Calculated properties

With DFT (PBEsol), we obtain for KHgTlCl₆ (P312) a static εr of 9.4.
Calculations on CuAl₃As₂S₂ (P4̄m2) with DFT (PBEsol) (remark: doubtful) yield a static εr of 10.5.